Q: What does r2SCAN+rVV10 give for GaSnO(BO3) in Pmn21?
A: The calculated band gap is 3.22 eV.

Task: estimate the r2SCAN meta-GGA result for SrRhGe3 in I4mm.
Answer: density 6.75 g/cm³, energy above competing phases -7 meV/atom, cohesive energy 4.38 eV/atom and states at Fermi level 0.33 per eV per atom

Task: estimate the r2SCAN meta-GGA result for K2NbO4H in Pc.
Answer: bulk modulus 55 GPa

Task: estimate the r2SCAN meta-GGA result for SnNaP in R3m.
Answer: formation energy -0.37 eV per atom

Task: estimate the DD-r2SCANH with spin-orbit coupling result for rhombohedral cesium lead trifluoride.
Answer: excess of the least direct gap over the band gap by DD-r2SCANH 0.03 eV

Task: estimate the PBEsol, of the electrons alone result for TiZrBa2O6 in Fm-3m.
Answer: refractive index 2.382 and birefringence 0.000

Q: What does r2SCAN meta-GGA give for NbBaO3F in Cmc21?
A: The volume is 15.2 Å³ per atom.

Q: What does r2SCAN+rVV10 give for Rb4P21I in Cmcm?
A: The formation energy is -0.36 eV per atom.

Q: What does r2SCAN meta-GGA give for ZnHg2Li2 in P4/m?
A: The share of sunlight that a flat surface absorbs is 18 %, the plasmonic quality −ε1/ε2 at 250 nm is 2.05, the reflectance at 250 nm is 68 %, the transmittance of daylight through a film 10 nm thick is 20 % and the contrast of the reflectance between polarisations at 250 nm is 7 points.

Q: What does r2SCAN+rVV10 give for 2H-MoSe2 in P63/mmc?
A: The calculated band gap is 0.98 eV.
In the lab, it shows a band gap of 1.1 eV (n-type).

Task: estimate the r2SCAN meta-GGA result for Li2BeSiO4 (lithium beryllium silicate) in I-4.
Answer: electronic permittivity 2.68, lowest optical vibration 321 cm⁻¹, highest vibration at Γ, with the longitudinal shift 1053 cm⁻¹ and polar coupling factor 1/ε∞ − 1/ε0 0.211

Q: What does HSE06 hybrid DFT give for InGaCl6 in P312?
A: The calculated band gap is 5.07 eV.

Task: estimate the r2SCAN meta-GGA result for La2Sb3Te in P4mm.
Answer: formation energy -1.16 eV per atom

Q: What does HSE06 hybrid DFT give for Mg8H15F in Cm?
A: The volume is 15.6 Å³ per atom.

Task: estimate the r2SCAN+rVV10 result for AgCuNa4Sb2 in C2/m.
Answer: density-of-states mass of the electrons 0.41 mₑ, electron mass in the lightest direction 0.19 mₑ, electron mass in the heaviest direction 0.76 mₑ, electrons' distance to the next band at their edge 0.15 eV, density-of-states mass of the holes 0.58 mₑ and hole mass in the lightest direction 0.41 mₑ

Task: estimate the r2SCAN meta-GGA result for SnTiHf in P63/mmc.
Answer: density 9.74 g/cm³, energy above competing phases 52 meV/atom, cohesive energy 5.15 eV/atom and states at Fermi level 0.24 per eV per atom